DFT results

According to HSE12, a nanosheet of Ge<sub>4</sub>S<sub>6</sub>TeSe (remark: doubtful: this k-mesh is coarse for a metal) has an E<sub>vac</sub> − E<sub>F</sub> of 5.44 eV.
According to AM05, a (11-20)-oriented surface of MgSc<sub>2</sub>Au<sub>4</sub>In in R-3m (7.0-Å-thick slab) has an E<sub>vac</sub> − E<sub>F</sub> of 3.78 eV.
At the r²SCAN+SOC level, a (100)-oriented surface of LaRu<sub>2</sub>SiAs in I4mm (6.3-Å-thick slab) shows an E<sub>vac</sub> − E<sub>F</sub> of 3.99 eV.
At the r2SCAN level, the (11-20) surface of La2AgSi3 in P-6m2 (8.4 Å film) shows an E<sub>vac</sub> − E<sub>F</sub> of 3.58 eV.
At the mBEEF level, a (10-10)-oriented surface of Y<sub>3</sub>FeAl<sub>3</sub>Sn<sub>2</sub> in P-62m (18.6-Å-thick slab) shows an E<sub>vac</sub> − E<sub>F</sub> of 3.47 eV.
According to WC, a (110)-oriented surface of MgSc<sub>2</sub>Co in P4/mmm (8.8-Å-thick slab) has an E<sub>vac</sub> − E<sub>F</sub> of 3.00 eV.
At the PBEsol level, a (101)-oriented surface of Y<sub>3</sub>Pt<sub>2</sub>Ni in P4/mmm (13.0-Å-thick slab) shows an E<sub>vac</sub> − E<sub>F</sub> of 3.63 eV.
According to PBEsol, a (110)-oriented surface of RuCoCuAl in F-43m (6.1-Å-thick slab) (remark: doubtful: the cell's symmetry or starting geometry may have kept it from a lower structure) has an E<sub>vac</sub> − E<sub>F</sub> of 4.89 eV.
At the PBEsol level, the (010) surface of AgCo2NiF8 in Cmmm (10.2 Å film) (remark: not the ground state) shows an E<sub>vac</sub> − E<sub>F</sub> of 6.25 eV.
At the MGGAC level, a (100)-oriented surface of CaMgAg<sub>5</sub> in I-4m2 (10.6-Å-thick slab) shows an E<sub>vac</sub> − E<sub>F</sub> of 3.99 eV.
At the LDA level, the (110) surface of Mg5In4Al in P4/mmm (4.5 Å film) shows an E<sub>vac</sub> − E<sub>F</sub> of 4.05 eV.
According to optB86b-vdW, a (001)-oriented surface of NbNiGe in I4/mmm (19.3-Å-thick slab) has an E<sub>vac</sub> − E<sub>F</sub> of 3.71 eV.